DFT results

At the DFT (PBE) level, TiSi2O6 (C2) (at 5 GPa) shows a calculated minimum direct band gap of 4.513 eV.